At the PBEsol level, AgPdNiGa in Pmmm (remark: doubtful: it relaxed to a cell whose proportions differ from the given one's by over 8%; without LO-TO splitting) shows an ω_max(Γ) of 235 cm-1. According to TM, WCo2Al in Fm-3m (on the lattice of TaCo2Al) has a net magnetization of 0.7 μ_B/atom. According to PET-OMAD-S (machine-learned potential), Ba4Co4SiGe3 in I4mm (-1% biaxial strain in the (001) plane) has a mean atomic volume of 26 Å³/atom. According to MN15-L, Au2CdSiS4 in I-42m has a theoretical direct gap Eg,dir of 0.911 eV.